DFT results

| Formula | Symmetry | Case | Theory | Result |
|---|---|---|---|---|
| NiAs-type PtSb(11-20) slab | P63/mmc | 4.2 Å film | PBE | mean nearest-neighbour (NN) spacing 2.661 angstrom; separation of the film's two opposite outermost atomic planes 2.694 angstrom; closest atom–atom distance 2.661 angstrom |
| Ru2NiAl3 | Cmmm | (100) surface, 6.2 Å film | PBEsol | mean nearest-neighbour (NN) spacing 2.519 angstrom; separation of the film's two opposite outermost atomic planes 4.172 angstrom; closest atom–atom distance 2.442 angstrom |
| monoclinic HfS4V | P2/m | two-dimensional crystal, 2 layers | PBE+D3(BJ) | mean nearest-neighbour (NN) spacing 2.414 angstrom; thickness t measured between outermost atomic centres 8.610 angstrom; average spacing between neighboring layers 5.619 angstrom |
| rhombohedral Li3SnZn(11-20) slab | R3m | 4.6 Å film | PBE | mean nearest-neighbour (NN) spacing 2.713 angstrom; separation of the film's two opposite outermost atomic planes 2.706 angstrom; closest atom–atom distance 2.685 angstrom |